DFT results

Within r2SCAN, the (111) surface of Sc6Sn2N in Fm-3m (5.1 Å film) is found to have a work function φ of 3.9 eV.
Hg substituting for Ga in InGa2AlSb4 in P-42m (1 in 8) was studied in r2SCAN (remark: doubtful), where its energy of substitution equals 0.9 eV.